Computed values

crystal  space group  theory  volume [Å3/atom]
orthorhombic ZnCu2GeTe4  Ama2, no. 40  GGA-PBEsol  26.6